Calculated properties

We ran DFT-PBE on Zn7Se2Te5 (R3m) (-2.4% biaxial strain in the (0001) plane) and found that its lattice parameter a is 4.186 Å, its lattice parameter c is 74.41 Å, its ρ_calc is 5.532 g/cc, its average nearest-neighbour interatomic distance is 2.565 Å, its shortest bond length from Zn to its first coordination sphere is 2.480 Å and its maximum first-shell bond length around zinc is 2.674 Å.
We ran DFT (r2SCAN) on Ta2VTi2C5 (R-3m, no. 166) ((0001) plane strained biaxially by +1.5%) and found that its lattice parameter a is 3.129 Å, its lattice parameter c is 37.23 Å, its ρ_calc is 8.975 g/cc, its average nearest-neighbour interatomic distance is 2.182 Å, its shortest bond length from C to its first coordination sphere is 2.144 Å and its maximum first-shell bond length around carbon is 2.225 Å.
We ran PBE+U on FeV3O4F4 (Ama2, no. 40) and found that its lattice parameter a is 12.43 Å, its unit cell dimension b is 6.687 Å and its lattice parameter c is 6.692 Å.
We ran DFT (r2SCAN) on MgCdGeSiO6 (R3) (-3% biaxial strain in the (0001) plane) and found that its lattice parameter a is 4.800 Å, its lattice parameter c is 14.53 Å, its ρ_calc is 5.730 g/cc, its average nearest-neighbour interatomic distance is 1.846 Å, its shortest bond length from Mg to its first coordination sphere is 2.011 Å and its maximum first-shell bond length around magnesium is 2.215 Å.
When NiAs-type TiAs (P63/mmc) (+0.8% biaxial strain in the (0001) plane) is calculated with DFT (r2SCAN), the lattice parameter a is 3.700 Å, the lattice parameter c is 5.996 Å, the ρ_calc is 5.737 g/cc, the average nearest-neighbour interatomic distance is 2.610 Å, the shortest bond length from Ti to its first coordination sphere is 2.610 Å and the maximum first-shell bond length around titanium is 2.610 Å. Experiment gives unstrained TiAs (β, anti-NiAs type, P63/mmc) a = 3.645, c = 6.109 Å (298 K).
We ran r²SCAN+rVV10 on ZnSn2CuO4 (P4mm, no. 99) (6 GPa) and found that its lattice parameter a is 3.750 Å, its lattice parameter c is 7.284 Å, its ρ_calc is 6.976 g/cc, its average nearest-neighbour interatomic distance is 2.015 Å, its shortest bond length from O to its first coordination sphere is 1.909 Å and its maximum first-shell bond length around oxygen is 2.156 Å.
We ran DFT-PBEsol on ZnPb2N2 (I4/mmm, no. 139) (10 GPa) and found that its lattice parameter a is 3.661 Å, its ρ_calc is 10.72 g/cc, its average nearest-neighbour interatomic distance is 2.026 Å and its change in cell volume is -12.37 %.
We ran DFT-PBE on ordered NiSi0.5Ge0.5 (Pmc2_1, no. 26) (-2.25% [010] uniaxial strain) and found that its lattice parameter a is 3.486 Å, its unit cell dimension b is 5.599 Å, its lattice parameter c is 5.268 Å, its ρ_calc is 7.044 g/cc, its average nearest-neighbour interatomic distance is 2.314 Å and its shortest bond length from Ge to its first coordination sphere is 2.341 Å.